First-principles data

PBE predicts that cubic MgSc2O4 [No. 227] has a formation energy per atom of -3.27 eV atom⁻¹.